DFT results

scandium monogermanide [Cmcm] | LAK | density of states within about 0.4 eV of the Fermi energy: 0.463 states/eV per atom
Al₂GeSe [I4̄2d] | DFT (r2SCAN) | unit cell dimension a: 5.719 Å | c lattice constant: 11.57 Å | D_calc: 3.609 g/cm³ | avg. NN distance r_NN: 2.457 Å | shortest interatomic distance: 2.428 Å
Y₃Sc₂AlIn₂N₈ [P2/m] | DFT (r2SCAN) | cell volume per atom: 13 Å³ per atom
NaSbSeS [P2/m] | LAK | median of the optical transition energies: 3.950 eV
Ti₆Ru₇Al₁₆ [Fm3̄m], neutral Ru-site vacancy (V_Ru) (site 2 of 2), vs. pure elements, 29 atoms/cell | DFT (r2SCAN) | defect formation enthalpy ΔH_f: 2.2 eV
GaAlSe₃, substitutional Ge on the Ga site (Ge_Ga) in a sheet, substitution level 1/6 | HSE12s (remark: doubtful) | E_vac − E_CBM: 4.8 eV
InGa₄As₅ [Cm] | PET-OMat-S (machine-learned potential) | bulk modulus B: 57 GPa
AcZn₂VN₄ [I4̄2m], neutral vanadium antisite on the Ac site, 32-atom supercell | DFT (r2SCAN) | cell spin magnetic moment: 2 μ_B
Y2Pt6P [R-3m], (10-11) surface, 14.0 Å film | DFT-PBEsol | surface energy σ: 1.5 J/m²
Nb2C [P-3m1], Ag substituting for Nb, 1 in 18 | DFT-PBEsol | substitution energy E_sub: 2.9 eV
Y₃Ni₈Ag [R3m], substitutional Sc on the Y site (Sc_Y) (next to 12 Ni and 4 Y), substitution level 1/9 | DFT (r2SCAN) | unit cell dimension a: 4.946 Å | c lattice constant: 24.33 Å | average distance from the dopant site to its 16 nearest neighbors: 2.925 Å | relative variation of the volume per atom: -0.991 %
B₂PAs [I4̄2d], (110) surface plane, thickness t = 8.2 Å | DFT-PBEsol | E_vac − E_CBM: 5.0 eV
Ba4AsP [P4/mmm], (101) surface, 8.8 Å film | DFT (r2SCAN) | surface energy σ: 0.4 J/m²
MnCoO₄ [Imma], (110) surface plane, thickness t = 4.0 Å | r2SCAN+rVV10 (remark: doubtful: the run may have ended in a false, metastable or unconverged electronic or spin state) | E_vac − E_CBM: 6.2 eV
chalcopyrite CuInSe2 [I-42d], Bi substituting for In, 1 in 8 | hybrid DFT (HSE06) | calculated maximum gap around the Fermi energy: 0.714 eV | calculated E_gap (HOMO-LUMO): 0.714 eV; vs expt.: undoped CuInSe2 (chalcopyrite, I-42d): band gap = 1.04 eV
Sc₄Pd₂Ag [R3̄m] | r2SCAN+rVV10 | cell volume per atom: 20 Å³ per atom